B2GP-PLYP-D3(BJ)//ωB97X-D3(BJ) predicts that OH⁻ formation from gaseous SiH₂(OH)₂ by electron-induced ion-pair dissociation, leaving SiH₂(OH)⁺ (remark: not checked against measurements) has a thermochemical threshold energy at 0 K of 11.06 eV.

r2SCAN ΔSCF on r2SCAN+rVV10 geometries predicts that a surface Ru atom (bonded to 9 Ru, and to Cl and W of the adsorbate; 0.1 Å above the adsorbate-free surface's top heavy atom; one of 2 alike) beside reacted WCl5 (split into Cl3W (on Ru) and 2 × Cl (on Ru)) on bare Ru(0001) (coverage 0.99 per nm²) (remark: its lab check passed, but had no case like this; other products may be lower) has a core-level Ru 3d5/2 binding energy (from the Fermi level, calibrated to one measured line) of 279.70 eV, a core-level Ru 3d5/2 binding-energy shift (relative to the substrate's own line) of -0.30 eV, an initial-state part of the Ru 3d5/2 shift (relative to the substrate's own line) of -0.30 eV and a final-state (screening) part of the Ru 3d5/2 shift (relative to the substrate's own line) of 0.00 eV.

transition-state theory on optB88-vdW//r2SCAN+rVV10 predicts that the reaction [C2H5O]* + MoF6 → F* + [C2H5O]MoF5 at a full inhibitor layer of ethanol (bound by EtOH → C2H5O* + ½ H2; 6.7 per nm²) on TiN (100), bare (lateral cell area 1.78 nm², under 10 Pa of gas) (remark: not checked against measurements; each molecule is taken to wait as the bound ion; from a constrained structure, not a true saddle; its electronic state is in doubt; the adsorbed precursor is ionized, so this holds only at about one per cell; with estimated vibrations) has a Arrhenius activation energy of the reaction from the adsorbed state (400 °C) of 1.48 eV and a log10 of the rate constant of the reaction from the adsorbed state in s⁻¹ (400 °C) of -0.3.

HSE06+rVV10 on r2SCAN+rVV10 geometries predicts that one Na atom on free-standing monolayer 1H-MoS2 with two S vacancies, one in each face and as close as they can be (remark: the same calculation in r2SCAN+rVV10 missed its lab check) has a binding energy (at its deepest site, against the free atom, positive if bound) of 2.55 eV, an energy relative to the free atom (at the transition state for passing through) of 3.42 eV, an energy relative to an adatom on the pristine sheet (at its deepest site) of -1.09 eV and an energy relative to an adatom on the pristine sheet (at the transition state for passing through) of 4.88 eV.

DD-r2SCAN predicts that the N_P defect in zinc blende indium phosphide [F4̄3m] (global-minimum configuration found for each charge state) has a relaxation volume (charge 0) of -25.2 Å³, a slope of the formation energy with tensile biaxial strain in the (001) plane (charge 0) of 102 meV/% and a slope of the formation energy with tensile strain under uniaxial stress along [110] (charge 0) of 50 meV/%.

r2SCAN+rVV10 gives the reaction Si-O + H2O → Si-OH + H-O of one molecule with one Si-O bond in densified amorphous SiO2 (at one 1.63 Å bond picked as typical, with the attacked Si bonded to 4 O, and the leaving O to 2 Si at an angle of 131° to the bond, in the product) (remark: the glass is a bond-switching model; the attacked bond doesn't fully break) a Bader charge of the attacked Si of 3.26 e, a Bader charge of the leaving O of -1.54 e, a Bader charge of the molecule's O of -1.43 e and a Bader charge of the transferred H of 0.69 e.

HSE06-D3(BJ)//r2SCAN+rVV10 gives the reaction O-H* + BCl3 → O-BCl2* + HCl (first ligand exchange) on amorphous InGaZnO4 with 6.9 OH per nm² (1.16 nm² cell) (remark: not checked against measurements; includes a rearrangement of the surface; one patch of a glass that a learned potential made; other bonds change too) an adsorption energy before reaction (negative if bound) of -2.44 eV.

GGA-PBEsol predicts that the fcc Ir(111) / 4 atomic planes of CsCl-type RuAl(110) / fcc Ir(111) junction (listed from the bottom up, matched at 15:8:15 surface cells, strained by up to 2.2%, close-packed rows parallel, the two leads twinned) (remark: the same calculation in r2SCAN missed its lab check; an idealized interface) has a work of adhesion (between the RuAl and the upper Ir) of 4.96 J/m².

BEEF-vdW on rescaled rev-vdW-DF2 geometries predicts that a single substitutional Nb impurity in the surface plane of Mo(110) (remark: the same calculation in rev-vdW-DF2 missed its lab check on pure metals) has a substitution energy (Nb taken from solid Nb, Mo returned to solid Mo) of -0.50 eV and a segregation energy (from the like site 4.4 Å deep, negative if this site is favored) of -0.11 eV.

LAK on r2SCAN geometries predicts that a Ga atom (bonded to 5 O; 2.79 Å from the defect) at interstitial H (charge -1; as H on metal; nearest metals In at 1.8 Å, In at 1.9 Å, Ga at 2.8 Å, Ga at 3.2 Å and In at 3.5 Å) in amorphous In-Ga oxide (In:Ga = 3:1) (remark: such values missed their lab check; a learned potential made the glass; usually not the lowest form at this charge) has a quadrupole coupling C_Q of ⁷¹Ga of -28.1 MHz.

r2SCAN on HSE06 geometries predicts that the Si_Zr defect in monoclinic zirconia (charge -1, spin 1/2, about C1 symmetry, nucleus: O with 1 Si at 1.66 Å and 2 Zr at 2.13 to 2.22 Å, 1.66 Å from the atom with the most spin) has a quadrupole coupling eQVzz/h of ¹⁷O of -3.13 MHz and a net spin on the atom (in its Voronoi cell) of 0.051 electrons.

one-shot HSE06 on r2SCAN+rVV10 orbitals and geometries gives a free-standing (100) film of 8 cation layers cut from anatase (I41/amd) TiO2 (2×1 cell, with 2 H2O taken up on each face per 72 Å² cell) (remark: not checked against measurements; sensitive to the arrangement of H; one-shot gaps come out too wide in this compound; the k-mesh can miss a band edge) an electron affinity (from the bulk band edge, mean of both faces) of 3.69 eV.